First-principles data

In₂LaScZn₂ (space group P3m1)
functional: r²SCAN
width of hyperbolic range: 0.00 eV
mean interband ε2 from 800 to 2500 nm: 35

Mg₂RuSc₃ (space group Cmmm), 99Ru Mössbauer effect
functional: r²SCAN
isomer shift against Ru metal (Ru): 0.07 mm/s
quadrupole coupling (Ru): 0.23 mm/s
field gradient Vzz (Ru): 2.96 ×10²¹ V/m²
field gradient's asymmetry (Ru): 0.83

Sc2NiRh (space group Fm-3m)
functional: r²SCAN
shear modulus: 41.7 GPa
Young's modulus: 113 GPa
Poisson ratio: 0.36
density: 6.47 g/cm³
hydrostatic bulk modulus: 132 GPa
universal anisotropy index: 0.59

CoFrS₂ (space group Immm)
functional: r²SCAN+rVV10
plasma frequency: 1.28 eV
rms Fermi velocity: 2.69 ×10⁵ m/s
resistivity times mean free path: 81.5 ×10⁻¹⁶ Ω m²
lowest plasma frequency: 0.13 eV
highest plasma frequency: 2.20 eV
resistivity times mean free path along best axis: 27.7 ×10⁻¹⁶ Ω m²

Cs₂S₇Sb₄ (space group P2₁/c)
functional: r²SCAN+rVV10
electron density of states mass: 0.90 m_e
effective density of conduction states at 300 K: 2.1e+19 per cm³
distance to the next conduction band: 0.00 eV
hole mass: 2.5 m_e
hole density of states mass: 3.1 m_e
effective density of valence states at 300 K: 1.4e+20 per cm³

FeIn₂O₆Ti (space group P1)
functional: r²SCAN+U
largest spin moment within a sphere: 3.38 μB

Ti3GaC (space group Pmmn)
functional: r²SCAN
nearest neighbours (Ti–C): 2.11 Å
nearest neighbours (Ti–Ti): 2.71 Å
nearest neighbours (Ti–Ga): 2.73 Å

TbRu4P12 (space group Im-3)
functional: r²SCAN
electrons per atom (filled shells, Tb 5d): 2.0
band centre from the Fermi level (filled shells, Tb 5d): -3.94 eV
electrons per atom (filled shells, Ru 4d): 7.4
band centre from the Fermi level (filled shells, Ru 4d): -2.50 eV
electrons per atom (filled shells, P 3p): 3.4
band centre from the Fermi level (filled shells, P 3p): -3.98 eV

Cl₄LaLi (space group I4₁/a)
functional: r²SCAN+rVV10 shifted to the HSE06 gap
onset of direct absorption at 1 per μm: 6.32 eV
calculated onset above band gap: 0.11 eV
onset of direct absorption at 10 per μm: 6.39 eV
direct absorption at 589 nm: 0.00 per μm
efficiency of an ideal solar cell 0.5 μm thick by direct absorption: 0.0 %

HfIrPdTi (space group F4̄3m)
functional: r²SCAN
colour CIELAB (L*): 71
colour CIELAB (a*): 6
colour CIELAB (b*): 20
colour CIELAB (C*): 21

AgGaZn₂ (space group Imm2)
functional: r²SCAN
electrons per atom (filled shells, Ga 4p): 2.9
band centre from the Fermi level (filled shells, Ga 4p): -4.23 eV

NbFeAs (space group F-43m)
functional: HSE
calculated least direct gap: 2.27 eV
calculated band gap with spin-orbit coupling: 1.35 eV

SbSi (space group C2/m)
functional: r²SCAN+rVV10
mean Bader basin volume (Si): 20.9 Å³
mean Bader basin volume (Sb): 35.1 Å³

Ga₂NiRh₃ (space group P4/mmm)
functional: r²SCAN
electrons per atom (filled shells, Ga 4p): 2.1
band centre from the Fermi level (filled shells, Ga 4p): -4.54 eV

AgCdRhF6 (space group P42nm)
functional: r²SCAN
volume: 14.6 Å³ per atom

AsNNp₂O (space group P3m1)
functional: r²SCAN
volume: 17.6 Å³ per atom